Simulation summary

## Pt7Cu (Fm-3m, no. 225), tin replacing copper, substitution level 1/4
r2SCAN meta-GGA results
remark: doubtful
ΔE_sub: -0.93 eV

## Fr2AlSb2 (C2/c, no. 15), cadmium replacing aluminum, substitution level 1/6
PET-MAD-S 1.6 (machine-learned potential) results
ΔE_sub: 1.06 eV

## γ-titanium aluminide (P4/mmm, no. 123), indium replacing aluminum, substitution level 1/16
SCAN results
remark: doubtful: it includes the strain energy of another functional's geometry
ΔE_sub: 0.26 eV

## Ir2RhGa4 (I4/mmm, no. 139), silver replacing rhodium, substitution level 1/4
r2SCAN meta-GGA results
ΔE_sub: 2.04 eV

## A15 V3Co, chromium replacing vanadium, substitution level 1/24
HSE06 hybrid DFT results
ΔE_sub: 1.68 eV

## Ba4PdP2 (I-42d, no. 122), cobalt replacing palladium, substitution level 1/4
PET-OMat-S (machine-learned potential) results
ΔE_sub: 2.91 eV

## SnSbAs2 (R3m, no. 160), lead replacing antimony, substitution level 1/7
rVV10 results
ΔE_sub: -0.02 eV

## ZrAuGa (Pnma, no. 62), lead replacing gallium, substitution level 1/8
r2SCAN+rVV10 results
remark: doubtful: it includes the strain energy of another functional's geometry
ΔE_sub: 1.63 eV